Y₅NbRu₆ in Immm, orthorhombic was studied in r2SCAN meta-GGA, where its mean interband ε2 from 800 to 2500 nm equals 19.